DFT results

Formula & Symmetry & Case & Method & Remark & Heat of solution at saturation [eV] & Change of volume [Å³ per solute atom] \\
\hline
Hf$_{5}$TaC$_{6}$ & C2/m, no. 12 & isolated Sn solute atom & DFT-r2SCAN & it replaces Ta & 3.95 & 4.9 \\